Computed values

the gas-phase reaction MoHBr3 → MoBr2 + HBr | transition-state theory on r2SCAN-D4//ωB97M-V (remark: not checked against measurements; the products need a change of spin) | log10 of the high-pressure rate constant in s⁻¹ (200 °C) -15.7 | log10 of the high-pressure rate constant in s⁻¹ (300 °C) -10.4 | log10 of the high-pressure rate constant in s⁻¹ (400 °C) -6.7